Computed values

Within r2SCAN, Ti3NbAl4 (space group #6) is found to have an average nearest-neighbor distance around Ti (CN = 12) of 2.860 Å and an average nearest-neighbor distance around Nb (CN = 12) of 2.859 Å.
Within r2SCAN, Ti3VRh2Pt2 (space group #69) (remark: not the ground state; doubtful) is found to have an average nearest-neighbor distance around Ti (CN = 12) of 2.750 Å.